Computed values

[PET-OMAD-S (machine-learned potential)] chalcopyrite AgGaS₂ (space group I4̄2d), starting from the monoclinic Cc structure: energy relative to the I4̄2d phase = 0.000 meV/atom
[DFT (PBEsol)] TiNbAlC (space group P3̄m1), uniaxially strained by +2.4% along [11̄00] (remark: doubtful: the k-mesh, or the interpolation on it, may be too coarse): N(E) within ~0.2 eV of EF = 0.313 states/eV per atom